We ran DFT (PBEsol) on chalcopyrite MgSiAs2 (I-42d) (+1.5% biaxial strain in the (001) plane) and found that its volume is 23.4 Å³/atom.
We ran DFT-LDA on MgZnTe2 (P-4m2, tetragonal) (ε = +2.4% along [001], all other strain components zero) and found that its calculated smallest direct gap is 1.642 eV.